crystal, symmetry, case, functional, mean electron mass [m_e]
GaAl3P2As2, Pm, +1.6% strain applied along the [001] axis, GLLB-SC, 0.29